{"formula": "orthorhombic Sc2Ta3Ge4(121) surface", "sg": "No. 62", "xc": "DFT (r2SCAN)", "WF [eV]": 4.4}
{"formula": "monoclinic SnAs (tin monoarsenide)", "sg": "No. 12", "xc": "hybrid DFT (HSE06)", "theoretical band-gap energy [eV]": 0.5}
{"formula": "Mg2TaB4", "sg": "R-3m", "case": "(0001) surface, slab: large", "xc": "RPBE", "chlorine adsorption energy calculated with the RPBE functional [eV]": -1.65, "ΔE_OH* (RPBE) [eV]": -1.67, "energy of adsorption of Cl minus that of OH using the Hammer–Hansen–Nørskov revised PBE (RPBE) functional [eV]": 0.02}
{"formula": "K3Na(SeO4)2", "sg": "C2/c", "xc": "DFT (r2SCAN)", "density ρ [g/cm3]": 3.19, "formation energy ΔE_cp relative to the most competing phases [meV per atom]": -7, "E_coh [eV per atom]": 3.79}